DFT results

Calculations on the (Si_{Al}–V_{Al}) defect complex in α-Al2O3 (charge +1, spin 3/2, about C3 symmetry, nucleus: Al with 6 O at 1.84 to 1.99 Å, 1.87 Å from the atom with the most spin, mean of 3 alike) with PBEsol on HSE06 geometries (remark: the ground state is unsure; the isotropic part lacks core polarization) yield an isotropic hyperfine parameter a for ²⁷Al of -5.77 MHz and a ²⁷Al anisotropic hyperfine constant b (A∥ = a + 2b) of 0.31 MHz.